DFT results

formula  space group  case  functional  result
HfGeTi₂O₈  Pmm2  -3% biaxial strain in the (001) plane  rev-vdW-DF2  hole effective mass mh* harmonically averaged over directions 2.335 m_0
PbCaTi₂O₆  Cmcm  -  GGA-PBEsol  formation enthalpy -2.81 eV/atom